compound	symmetry	system	method	remark	substitution energy [eV]
TaPd	P4/nmm	Pd-site As (As_Pd), substitution level 1/16	HSE	-	0.7
In2Ga4As3Sb3	P31m	Sn substituting for As, 1 in 9	DFT-LDA	doubtful: it includes the strain energy of another functional's geometry	1.0
CdFeC₂O₆	R3̄	C-site B (B_C), substitution level 1/8	rSCAN	doubtful: it includes the strain energy of another functional's geometry	-4.6
Cr₅S₈	C2/m	S-site Se (Se_S) (site 2 of 3), substitution level 1/16	r²SCAN	not the ground state	0.4
V2W	I4/mmm	Ti substituting for V, 1 in 18	r2SCAN+rVV10	-	0.3
Hf5TiN6	P-6m2	V substituting for Ti, 1 in 4	GGA-PBEsol	-	1.7
Sr3SiO5	P4/ncc	H substituting for O (5-fold site), 1 in 20	r2SCAN+D3(BJ)-ATM	-	6.6
Sr₃Zn₂Sn₄	C2/m	Sn-site Sb (Sb_Sn) (3-fold site), substitution level 1/12	BEEF-vdW	doubtful: it includes the strain energy of another functional's geometry	-0.2
PtSSe	R3̄m	Pt-site vanadium, substitution level 1/8	HSE06+D3(BJ)	doubtful: it includes the strain energy of another functional's geometry	-0.9
Ca₃PtZn₃	P1̄	Pt-site Fe (Fe_Pt), substitution level 1/4	HSE	doubtful: it includes the strain energy of another functional's geometry	3.0
Sr₂Ru₂As₂N	C2/m	As-site Ge (Ge_As), substitution level 1/8	r²SCAN	-	0.6
GeSi₁₁	P31m	Si-site Sb (Sb_Si) (site 5 of 5), substitution level 1/66	DFT-LDA	doubtful: it includes the strain energy of another functional's geometry	0.8
ordered HgSe₀.₁₂₅Te₀.₈₇₅	P4̄2m	Te-site Sb (Sb_Te) (site 2 of 4), substitution level 1/14	r²SCAN	-	0.9
Pb₄Sn₃Se₂Te₅	Cm	Pb-site Na (Na_Pb) (site 4 of 4), substitution level 1/12	r²SCAN	-	-0.8
4H-Ge	-	substitutional Ru atom (Ru_Ge) (site 2 of 2), substitution level 1/32	r²SCAN	-	1.3
Ga6NP3As2	Pm	Hg substituting for Ga (site 5 of 6), 1 in 12	HSE	doubtful: it includes the strain energy of another functional's geometry	1.5
stannite-type Cu₂CdSnTe₄	-	Cd-site Mn (Mn_Cd), substitution level 1/4	r2SCAN+rVV10	-	-0.1
Ba₂Mg₄Sn₃Ge	C222	Mg-site Cd (Cd_Mg) (site 3 of 3), substitution level 1/12	r²SCAN	-	0.2
Pd	Fm-3m	V substituting for Pd, 1 in 27	PET-OMAD-S (machine-learned potential)	-	-1.8
CuRhSiS₄	Imma	Rh-site Ir (Ir_Rh), substitution level 1/4	r²SCAN	doubtful	0.3
Nb₃Au₂	I4/mmm	Au-site Sb (Sb_Au), substitution level 1/10	vdW-DF-cx	doubtful: it includes the strain energy of another functional's geometry	0.5
LaCuHf₂N₄	Cmcm	La-site Y (Y_La), substitution level 1/6	vdW-DF-C09	doubtful: it includes the strain energy of another functional's geometry	-0.1
Ru₅Ni	R32	Ni-site Co (Co_Ni), substitution level 1/4	DFT-LDA	doubtful: it includes the strain energy of another functional's geometry	-0.1
Y₆Co₂Zn	Immm	Y-site Hf (Hf_Y) (13-fold site), substitution level 1/24	HSE	-	0.3